Calculated properties

r2SCAN+rVV10 run on tetragonal PbTiO3(100)/monoclinic Bi2In4S9(100) finished: work of interfacial separation = 0.37 J/m², minimum distance across the interface d_min = 2.21 angstrom, interface dipole Δ = -1.26 eV
r2SCAN+rVV10 run on cubic ErAs(100)/cubic LuIr2(100) finished: work of interfacial separation = 2.24 J/m², minimum distance across the interface d_min = 2.39 angstrom, interfacial contact potential = -0.75 eV